At the r²SCAN level, Cu₂ScAlO₄ [P3̄m1] shows a total (electronic + ionic) dielectric constant of 10.8. According to r²SCAN, Ag₂AuAlF₆ [C2/m] has a total (electronic + ionic) dielectric constant of 7.2.